Ti2KCs5O7 [P2_1] (gap: HSE06) was studied in the Bethe-Salpeter equation (on r2SCAN's bands, from HSE06's gap), where its first optically allowed excitonic transition energy (using the HSE06 bandgap) equals 3.95 eV.